DFT results

Crystal & System & Method & Remark & Result \\
\hline
unmodified copper (100) & ordered monolayer of the sulfonic acid C12H26O3S (R-SO3H → RSO3* + ½ H2, R = dodecyl), 2-molecule cell, 5.26 molecules/nm² & optB88-vdW on rev-vdW-DF2 geometries & this kind of calculation missed its lab check; such changes were mostly too negative; noisy by about 0.05 eV & change in work function on coating -1.39 eV \\
(100)-oriented silicon (2x1 reconstruction, each dimer atom passivated by one hydrogen atom) & ordered monolayer of the alkene C14H12 (Si-H* + R-CH=CH2 → Si-CH2CH2R*, R = biphenyl-4-yl), 2-molecule cell, 3.38 molecules/nm² & optB88-vdW on rev-vdW-DF2 geometries & this kind of calculation missed its lab check; such changes were mostly too negative & change in work function on coating (the step in the vacuum level, with no band bending) -0.57 eV \\
unmodified HfO$_{2}$(-111) in the monoclinic phase & ordered monolayer of the phosphonic acid C18H39O3P (R-PO(OH)2 → RPO3H* + H*, R = octadecyl, H* on a surface anion), 1-molecule cell, 2.29 molecules/nm² & BEEF-vdW on rev-vdW-DF2 geometries & this kind of calculation missed its lab check; such changes were mostly too negative; protons moved, so the layer isn't quite the equation's product & change in work function on coating (the step in the vacuum level, with no band bending) -1.17 eV \\
bare anatase TiO$_{2}$(101) slab & ordered monolayer of the thiol C10H5F17S (R-SH → RS* + H*, R = 1H,1H,2H,2H-perfluorodecyl, H* on a surface anion), 1-molecule cell, 2.58 molecules/nm² & rev-vdW-DF2 & this kind of calculation missed its lab check; such changes were mostly too negative; protons moved, so the layer isn't quite the equation's product & change in work function on coating (the step in the vacuum level, with no band bending) -0.63 eV \\